{"formula": "Ag2Au", "sg": "I4/mmm", "case": "Pt-on-Ag substitution, substitution level 1/18", "xc": "AM05", "remark": "doubtful: it includes the strain energy of another functional's geometry", "substitution energy [eV]": -0.07}
{"formula": "Mo3Al2C", "sg": "P4132", "case": "O substituting for C, 1 in 4", "xc": "HSE06", "remark": "doubtful: it includes the strain energy of another functional's geometry", "substitution energy [eV]": -1.13}
{"formula": "W4C3", "sg": "R-3m", "xc": "r2SCAN", "density of states within about 0.4 eV of the Fermi level [states/eV per atom]": 0.476}
{"formula": "BiBaLi(11-20)", "sg": "P6_3/mmc", "case": "5.0-Å-thick slab", "xc": "vdW-DF-cx", "electron affinity [eV]": 1.70}
{"formula": "CoLa4Cl5", "sg": "C2/m", "xc": "HSE06", "formation energy [eV/atom]": -1.80}
{"formula": "Hf3S4Se2", "sg": "P31m", "case": "two-dimensional crystal, 4-layer", "xc": "rVV10", "cleavage energy [J/m2]": 0.39}
{"formula": "Hf2TiNbN4", "sg": "R3m", "case": "(11-20) surface, 7.8 Å film", "xc": "r2SCAN", "work function [eV]": 3.42}
{"formula": "MoTaO4(110)", "sg": "I4_1md", "case": "9.7-Å-thick slab", "xc": "LDA", "remark": "doubtful: it includes the strain energy of another functional's geometry", "surface energy [J/m2]": 1.62}
{"formula": "Y2Ni2Ga", "sg": "Immm", "case": "(010) surface, 10.6 Å film", "xc": "HSE06", "density of states within about 0.2 eV of the Fermi level [states/eV per atom]": 0.588}
{"formula": "K2PtCl6-type RuK2Br6", "case": "neutral Ru-on-Br antisite, 36 atoms/cell", "xc": "SCAN+rVV10", "remark": "doubtful: the cell, or its vacuum, may be too small for this result", "spin polarisation near the Fermi level [%]": -40.11, "net spin moment of the cell [μB]": 4.11}
{"formula": "Zn5Mg2O7", "sg": "Imm2", "case": "Al-on-Zn substitution (site 1 of 3), substitution level 1/10", "xc": "HSE06", "computed widest gap near the Fermi level [eV]": 2.381, "computed gap between filled and empty levels [eV]": 0.000}
{"formula": "RuSi4P4", "sg": "P1", "case": "Sn substituting for Si (site 2 of 4), 1 in 16", "xc": "HSE06", "remark": "doubtful: it includes the strain energy of another functional's geometry", "substitution energy [eV]": 0.96}
{"formula": "CdPd", "case": "(110) surface slab, around 11 angstroms thick, outermost cadmium swapped out for zinc", "xc": "TM", "work function [eV]": 4.27}
{"formula": "YMnFeSi2", "sg": "I-4m2", "case": "(100) surface, 3.8 Å film", "xc": "PET-OMat-S (machine-learned potential)", "surface energy [J/m2]": 1.85}
{"formula": "barium titanium oxide(010)", "sg": "C2/c", "case": "10.8-Å-thick slab", "xc": "HSE06", "computed smallest direct gap [eV]": 5.108, "observed": "bulk BaTiO3 (P4mm): smallest direct gap = 3.05 eV (298 K, optical absorption)"}
{"formula": "Hg3CdTe4", "sg": "Amm2", "case": "Bi-on-Hg substitution (site 1 of 2), substitution level 1/12", "xc": "HSE06", "remark": "doubtful: it includes the strain energy of another functional's geometry", "substitution energy [eV]": 1.45}
{"formula": "BeMgC2N4", "sg": "C222", "xc": "r2SCAN", "volume [Å³/atom]": 11.6}
{"formula": "Sn2Si9C", "sg": "P3m1", "xc": "HSE06", "density of states within about 0.4 eV of the Fermi level [states/eV per atom]": 0.125}
{"formula": "Cu2NiCo3(11-20)", "sg": "P-6m2", "case": "3.7-Å-thick slab", "xc": "PBEsol", "net magnetic moment [μB/atom]": 0.99}
{"formula": "Ga5In3Se6S2", "sg": "P3m1", "case": "neutral S-on-Se antisite (site 1 of 6), relative to the pure elements, supercell of 48 atoms", "xc": "r2SCAN", "remark": "doubtful: it includes the strain energy of another functional's geometry", "formation energy [eV]": -0.25}
{"formula": "potassium pentavanadate", "sg": "P31m", "case": "Sn-on-vanadium substitution (4-fold site), substitution level 1/10", "xc": "PBEsol", "net spin moment of the cell [μB]": 1, "largest spin moment on one atom [μB]": 0.134}
{"formula": "gadolinium fluorosulfide", "sg": "P4/nmm", "case": "neutral S vacancy, relative to the pure elements, supercell of 24 atoms", "xc": "PBEsol", "formation energy [eV]": 3.80}
{"formula": "Ga4Al3N3P4", "sg": "Cm", "xc": "PBE0-1/3", "computed widest gap near the Fermi level [eV]": 1.127, "computed gap between filled and empty levels [eV]": 1.127}
{"formula": "AlY4Cl5(010)", "sg": "C2/m", "case": "3.7-Å-thick slab", "xc": "r2SCAN", "computed smallest direct gap [eV]": 0.266}
{"formula": "Ni2PdCo(11-20)", "sg": "P3m1", "case": "3.9-Å-thick slab", "xc": "r2SCAN", "net magnetic moment [μB/atom]": 1.04}
{"formula": "MoW3Nb3Ta", "sg": "R3m", "case": "neutral Mo-on-Nb antisite (next to 6 Nb and 2 W), relative to the pure elements, supercell of 32 atoms", "xc": "PBEsol", "formation energy [eV]": -0.24}
{"formula": "AgIn8", "sg": "I4/mmm", "case": "(100) surface, 14.7 Å film", "xc": "PBEsol", "surface energy [J/m2]": 0.51}
{"formula": "Zn2AgCuRb2S4", "sg": "C2/m", "xc": "r2SCANh", "computed band gap [eV]": 3.07}
{"formula": "BiSc2Se", "sg": "R3m", "case": "neutral Se vacancy, relative to the pure elements, supercell of 28 atoms", "xc": "r2SCAN", "formation energy [eV]": 4.63}
{"formula": "Pd3V", "sg": "Pm-3m", "case": "Al-on-Pd substitution, substitution level 1/24", "xc": "MACE-MPA-0 (machine-learned potential)", "substitution energy [eV]": -0.81}
{"formula": "YZrPSe", "sg": "R3m", "case": "neutral P vacancy, 28-atom cell, from the pure elements", "xc": "PBEsol", "formation energy [eV]": 4.18}
{"formula": "Ni2AuZn", "sg": "P4/mmm", "xc": "HSE06", "remark": "doubtful: the cell isn't fully relaxed", "density of states within about 0.4 eV of the Fermi level [states/eV per atom]": 0.367, "spin polarisation near the Fermi level [%]": -41.63, "largest spin moment on one atom [μB]": 0.571}